Na₅VO₄(SO₄) in P2₁
functional: DFT (r2SCAN)
formation energy ΔEcp relative to the most competing phases: 32 meV per atom

Li₂FeO₃ in Cc
functional: r2SCAN+U
formation energy ΔEcp relative to the most competing phases: 3 meV per atom

Zr₂Te₃Cl₄ in Cm
functional: r2SCAN+D4
formation energy ΔEcp relative to the most competing phases: 34 meV per atom

K4MgCr2F11 in C2/c
functional: r2SCAN+U
formation energy ΔEcp relative to the most competing phases: 35 meV per atom

Sr₃PtCd₅ in C2
functional: DFT (r2SCAN)
formation energy ΔEcp relative to the most competing phases: 48 meV per atom

Lu₂HgF₆ in Fm3̄m
functional: DFT (r2SCAN)
formation energy ΔEcp relative to the most competing phases: 158 meV per atom

KBaRuO₄ in C2/m
functional: DFT (r2SCAN)
formation energy ΔEcp relative to the most competing phases: 15 meV per atom

Lu₄Ag₄O₉ in Cm
functional: DFT (r2SCAN)
formation energy ΔEcp relative to the most competing phases: 51 meV per atom

sodium trifluoromanganate in P1
functional: DFT (r2SCAN)
formation energy ΔEcp relative to the most competing phases: 24 meV per atom

(Se₇S)(SCl₂)(SeCl₂) in P1
functional: r2SCAN+rVV10
formation energy ΔEcp relative to the most competing phases: 89 meV per atom

IrTeI in Pnma
functional: r2SCAN+rVV10
formation energy ΔEcp relative to the most competing phases: 49 meV per atom

Fe₂NiIrPt in Cm
functional: DFT (r2SCAN)
formation energy ΔEcp relative to the most competing phases: 106 meV per atom
N(EF): 0.60 per eV per atom

Zr₃N₃SCl in R3̄m
functional: r2SCAN+rVV10
formation energy ΔEcp relative to the most competing phases: 0 meV per atom
cohesive energy: 6.69 eV atom⁻¹

ScZrN₂ in P4/mmm
functional: DFT (r2SCAN)
formation energy ΔEcp relative to the most competing phases: -7 meV per atom
N(EF): 0.21 per eV per atom

Na₂ZnGeO₄ in I4̄
functional: r2SCAN+rVV10
formation energy ΔEcp relative to the most competing phases: 6 meV per atom

Cs2AgCuF6 in P42/mnm
functional: DFT (r2SCAN)
formation energy ΔEcp relative to the most competing phases: 13 meV per atom